Calculations on CaNaHO (P4/nmm) with r²SCAN+rVV10 yield a bulk modulus of 58 GPa.

Calculations on Ga3AlO6 (R-3) with hybrid DFT (HSE06) yield a volume of 9.3 Å³/atom.

With DFT (r2SCAN), we obtain for La6TeO12 (R-3) a net magnetic moment of 0.00 μB/atom.

Calculations on Ga6ZnCu2Ti3 (Cmmm) with r²SCAN+rVV10 yield a density of 7.30 g/cm³, an energy above competing phases of -9 meV/atom, a cohesive energy of 4.00 eV/atom and a states at Fermi level of 0.33 per eV per atom.

Calculations on P on S's site in CuGaTeS (Cc) with the study of a defect (r²SCAN, against HSE06's band edges) yield a dopant's formation energy in mid-gap of 0.12 eV.

Calculations on ReTaO6 (R3) with DFT (r2SCAN) yield a net magnetic moment of 0.00 μB/atom.

With r²SCAN+rVV10, we obtain for Al5As3S3 (Pmc2_1) a bulk modulus of 52 GPa.

Calculations on BiCa4O6 (R3) with r²SCAN+rVV10 yield a shear modulus of 17 GPa and a Young's modulus of 46 GPa.

Calculations on InCo6Sc12 (Im-3) with DFT (r2SCAN) yield a bulk modulus of 75 GPa.

Calculations on V3AgCeCa3O13 (P-1) with r²SCAN+U yield a density of 4.28 g/cm³ and an energy above competing phases of 29 meV/atom.

Calculations on ZrHfC2 (P4/mmm) with DFT (r2SCAN) yield an elongation of the equilibrium shape of 1.01, a flatness of the equilibrium shape of 1, a mean surface energy of the equilibrium shape of 1.79 J/m², a formation energy of a 5 nm particle of -0.832 eV per atom and a sphericity of the equilibrium shape of 0.81.

Calculations on Na6C2O6S (P-1) with DFT (r2SCAN) yield a volume of 14.9 Å³/atom.

With DFT (r2SCAN), we obtain for LaRh2Al3 (P6/mmm) a shear modulus of 55 GPa and a Young's modulus of 144 GPa.

With DFT (r2SCAN), we obtain for a ScSiSb(001) slab (P4/nmm) a surface energy of 0.50 J/m2.

Calculations on AlMg2LiTe4 (I-42m) with an optimally tuned hybrid (PBE-based) yield a tuned share of exact exchange at short range of 42.4 % and a spread of the Wannier function that it's tuned on of 3.06 Å².

Calculations on a 2H-aluminium phosphide(10-13) slab with DFT (r2SCAN) yield a surface energy of 1.18 J/m2.

With DFT (r2SCAN), we obtain for Al2CoZr (Cmcm) a density of 5.45 g/cm³, an energy above competing phases of 25 meV/atom, a cohesive energy of 4.94 eV/atom and a states at Fermi level of 0.51 per eV per atom.

With DFT (r2SCAN), we obtain for Mg2Li2Te3 (Cmcm) a net magnetic moment of 0.00 μB/atom.

With DFT (r2SCAN), we obtain for FeSiB (C2/m) a volume of 10.0 Å³/atom.

With DFT (r2SCAN), we obtain for Mg5InGa6Al3Te20 (C2) a net magnetic moment of 0.00 μB/atom.

With DFT (r2SCAN), we obtain for TaRe24Ga4 (I-43m) a volume of 15.1 Å³/atom.

Calculations on W2HfO6 (P2_1/c) with DFT (r2SCAN) yield a density of 10.22 g/cm³, an energy above competing phases of 36 meV/atom, a cohesive energy of 7.00 eV/atom and a states at Fermi level of 0.11 per eV per atom.

With band alignment (HSE06, as a correction to r²SCAN+rVV10), we obtain for an InSeO5H(100) slab (P-1) (against: Si) (remark: about 0.9 eV more on a face of like energy) a barrier for electrons from silicon by HSE06 of -1.55 eV and a limiting barrier from silicon by HSE06 of -1.55 eV.

With r²SCAN+U+rVV10, we obtain for Ni3Se4O15 (Cmcm) (remark: the magnetic order is undecided) a largest atomic moment of 1.72 μB, a magnetisation of 0.08 T and a lead of parallel spins over the best other order of -8 meV per magnetic atom.